Calculated properties

We ran DD-PBE0 on HSE06 geometries on the complex formed by a substitutional Ca impurity at the Al site and a vacant N site in AlN (charge -1, spin 1/2, about C1 symmetry, nucleus: Al with 3 N at 1.88 to 1.94 Å, 3.17 Å from the atom with the most spin) and found that its net unpaired spin inside the atomic Voronoi polyhedron is 0.127 electrons.
When Cd on Sn's site in rutile SnO2 (space group P42/mnm) (net spin 1 μB at charge -1 and 0 μB at charge -2) is calculated with HISS (remark: such values missed their lab check), the relaxation energy in charge state -1, from the equilibrium geometry of charge state -2 is 0.94 eV, the Huang-Rhys parameter for charge state -1, from the relaxed geometry of charge state -2 is 29, the effective harmonic phonon energy of the q = -1 potential energy curve in the -1/-2 configuration coordinate diagram is 27 meV, the relaxation energy in charge state -2, from the equilibrium geometry of charge state -1 is 1.40 eV, the Huang-Rhys parameter for charge state -2, from the relaxed geometry of charge state -1 is 41 and the effective harmonic phonon energy of the q = -2 potential energy curve in the -1/-2 configuration coordinate diagram is 30 meV.
We ran optB88-vdW on rev-vdW-DF2 geometries on an ordered monolayer of the carboxylic acid C3H6O2 (R-COOH → RCOO* + ½ H2, R = ethyl) on clean Ni(111) single-crystal surface (3.85 molecules per nm², 1 per cell) (remark: not checked against measurements; uncertain by about 0.2 μB) and found that its change in the ferromagnetic slab's spin magnetic moment on monolayer formation is 0.1 μB per molecule.
When an O atom (bonded to 1 In and 2 Ga; 3.27 Å from the defect) at interstitial H (charge -1; as a hydroxyl; nearest metals Ga at 2.3 Å, Zn at 2.6 Å, In at 2.7 Å, Ga at 2.7 Å and Ga at 3.0 Å) in amorphous indium gallium zinc oxide with an atomic ratio of In:Ga:Zn = 3:2:1 is calculated with r2SCAN meta-GGA (remark: not checked against measurements; a learned potential made the glass; it may ionize in a larger cell; metals trap two of the electrons, and in HSE06 such forms are almost never as stable as charge +1; without the cell's charged background, about 0.2 eV higher per unit of positive charge; with the core hole its sign may differ), the ΔEB(O 1s, initial state) with respect to the pristine-film O average is 0.50 eV and the initial-state O 1s core-level binding energy shift relative to the same atom in the defect-free structure is -0.01 eV.
We ran LAK on r2SCAN geometries on a Zn atom (bonded to 4 O at 1.93 to 1.98 Å) (the higher in coupling of 2 such) in amorphous In-Ga-Zn oxide (In:Ga:Zn = 1:2:1) (defect-free, quenched sample 7) (remark: such values missed their lab check; a learned potential made the glass) and found that its electric quadrupole interaction constant C_Q(⁶⁷Zn) is 10.8 MHz.
We ran ωB97X-D3(BJ) on RhF6 + HCl → RhClF5 + HF (gas-phase protonolysis) and found that its entropy change of the reaction at 298 K and 1 bar is 26.4 J/(mol K) and its zero-point energy correction to the reaction enthalpy is 0.7 kJ mol⁻¹.
We ran harmonic transition-state theory on optB88-vdW//rev-vdW-DF2 on CO2(ads) → CO(ads) + O(ads) on Si-terminated Mo3Si(110) at a CO precoverage of 3.0 nm⁻² (1.35 nm² cell) (remark: the same calculation in rev-vdW-DF2 missed its lab check on clean surfaces' barriers) and found that its log10 of the forward rate constant in s⁻¹ at 200 °C is 9.5, its log10 of the forward rate constant in s⁻¹ at 300 °C is 10.3, its log10 of the forward rate constant in s⁻¹ at 400 °C is 10.9 and its log10 of the backward rate constant in site⁻¹ s⁻¹ at 300 °C and unit coverages is -1.1.
We ran harmonic transition-state theory on optB88-vdW//rev-vdW-DF2 on the reaction Ru(C6H6)(chd)* → Ru(cyclo[CCHCHCHCHCH])(chd)* + H* on Al-terminated RuAl(100) precovered with 22.3 Ru per nm² (1.61 nm² cell, chd: 1,3-cyclohexadiene) (remark: the same calculation in rev-vdW-DF2 missed its lab check on clean surfaces' barriers; the surface itself rearranges; an adsorbate's ring lies on the surface, and has nearly left its metal; it may split as it lands; the barrier may be far too high, as the path may not begin at the reactant's lowest pose; the program warned about an electronic state; the search may have missed a lower arrangement of the layer; a lower path, on which other bonds change too, may exist; the barrier may be too low, as DFT didn't follow the whole path; may be too fast, as any rise to the separated fragments isn't counted) and found that its log10 of the forward rate constant in s⁻¹ at 200 °C is -2.9, its log10 of the forward rate constant in s⁻¹ at 300 °C is -0.2 and its log10 of the forward rate constant in s⁻¹ at 400 °C is 1.8.